crystal; case; theory; remark; Si 2p3/2 binding energy (referenced to the vacuum level of the adsorbate-free surface, calibrated to one measured line) [eV]; ΔEB(Si 2p3/2) relative to the substrate line [eV]; initial-state Si 2p3/2 chemical shift referenced to the substrate signal [eV]; final-state relaxation term in BE(Si 2p3/2) − BE(substrate Si 2p3/2) [eV]
H-terminated Si(111) (one H per top-layer Si atom); "surface Si atom (bonded to 3 Si, and to O of the adsorbate; level with the adsorbate-free surface's top heavy atom) beside reacted CF3COOH (turned into C2H2F3O2 (with H from the slab, on Si)), adsorbate coverage of 0.87 per nm²"; r2SCAN ΔSCF on r2SCAN+rVV10 geometries; other products may be lower; 104.88; 0.88; 0.55; 0.33